Computed values

Within r2SCAN meta-GGA, a rhombohedral Hf3GeC2(10-17) slab (R-3m, #166) is found to have a surface energy of 2.11 J/m2. Within r2SCAN meta-GGA, a tetragonal vanadium tungsten boride VWB2(110) slab (I41md, #109) is found to have a surface energy of 3.18 J/m2. monoclinic titanium manganese gold phosphide TiMnAuP (Pm, #6) was studied in r²SCAN+rVV10, where its volume equals 15.2 Å³/atom. Within r²SCAN+U, CdFe4V2O12 (Cmce) is found to have a volume of 12.2 Å³/atom. rhombohedral lanthanum titanium rhenium oxide La4Ti2ReO12 (R-3, #148) was studied in HSE06 hybrid DFT, where its net magnetic moment equals 0.00 μB/atom. Within r²SCAN+rVV10, Fe3TaSe5 (Pmm2) is found to have a net magnetic moment of 0.00 μB/atom. a trigonal gallium vanadium sulfide Ga2V3S6(0001) slab (P-3m1, #164) was studied in r2SCAN meta-GGA, where its ionization energy equals 4.03 eV. hexagonal tantalum gold carbide Ta6AuC5 (P63/mmc, #194) was studied in r2SCAN meta-GGA, where its formation energy equals -0.63 eV/atom.